{"compound": "YCp3 adsorbed on α-cristobalite SiO2(101) with 4.9 single silanols per nm²", "system": "0.61 intact molecules per nm²", "method": "ωB97M-V//r2SCAN+rVV10", "remark": "the same calculation in r2SCAN+rVV10 missed its lab check", "adsorption energy, negative when adsorption is favourable [eV]": -1.53}